First-principles data

Within GGA-PBEsol, Pt diffusion along the coincidence interface of Rh(111) with Ti-terminated TiN(111) (matched at 16:13 surface cells, rotated by 13.9°, TiN strained by -0.4% and -0.4%) (remark: the same calculation in r2SCAN missed its lab check; an idealized interface; metastable, as the host can rebuild around the defect) is found to have an energy of the pair of substitutional Pt and a vacancy on Rh sites above the most stable state of Pt there of 1.47 eV.

C2H6 on the clean wurtzite ZnO(10-10) surface (non-dissociative adsorption, θ = 0.75 nm⁻²) was studied in ωB97M-V//r2SCAN+rVV10, where its adsorption energy (negative if bound) equals -0.45 eV.

interstitial oxygen near the interface between amorphous Al2O3 and the underlying amorphous InGaZn4O7 (0.3 Å into the amorphous Al2O3 from interface 2, bonded to 3 Al at charge 0, bonded to 3 Al at charge -2, Fermi level at the VBM of amorphous InGaZn4O7, against O2 molecules) was studied in r²SCAN (remark: one site in one model; the defect moves or rebonds away from this site; not converged with the cell's size; not checked against measurements), where its formation energy (charge -1) equals 1.26 eV and its formation energy (charge -2) equals 1.87 eV.

Within GGA-PBEsol, the band of the O-H stretch of hydrogen-bonded OH bonded to Si (the lower in wavenumber of 2 such; one mode per cell) at the reacting site after the step Sn-O-H* + HfCl4 → Sn-O-HfCl3* + HCl (earlier: SnCl4 binds at O-H and loses Cl as HCl, then H2O replaces the grafted group's Cl with OH, releasing HCl (three times)) on Q³ α-cristobalite SiO2(101) surface (4.9 SiOH nm⁻²) (1.6 nm² surface cell) (remark: such values missed their lab check in r2SCAN+rVV10; the product may have lower forms) is found to have a harmonic wavenumber of 3357 cm-1.

Within r2SCAN+rVV10, OH adsorbed on hydroxylated tetragonal SrTiO3(001), SrO-ended, with 3.3 OH that bridge two Sr and 3.3 lattice OH per nm² (non-dissociative adsorption, θ = 0.83 nm⁻²) (remark: not checked against measurements; the real surface's reconstruction is left out; the surface is metastable, as it has a lower form) is found to have an adsorption energy (negative if bound) of -1.52 eV.

Within r²SCAN, an Al–Te defect pair (AlSi–TeSi) in diamond cubic Si (N↑ − N↓ equivalent to 0 μB at q = +1 and 1 μB at q = 0) (remark: depends on the cell's size; this method missed its lab check) is found to have a transition level above valence band (+1/0) of 0.72 eV and a transition level below conduction band (+1/0) of 0.05 eV.

Within RPBE, B at the Σ13 symmetric tilt grain boundary of bcc W with boundary plane (431) and tilt axis [-111] (1 solute atom per 1.02 nm²) (remark: only its sign in r2SCAN was checked against measurements) is found to have a Rice-Wang change in the work of separation per solute atom (negative if embrittling) (solute left where the cleavage finds it) of 0.65 eV.

Within r²SCAN, migration of the Mo interstitial in θ-Al2O3 (C2/m) (path: the lowest for long-range travel along one line, charge +2) (remark: a rival form or path lies close; the supercell may bias an open shell's anisotropy; not checked against measurements) is found to have a migration barrier at a hydrostatic volume change of -1.5% of 0.902 eV, a migration barrier at a hydrostatic volume change of +1.5% of 0.796 eV, a migration barrier at +2% biaxial strain in the (001) plane of 0.139 eV, a migration barrier at -1% strain under uniaxial stress along [100] of 0.999 eV and a migration barrier at +1% strain under uniaxial stress along [100] of 0.712 eV.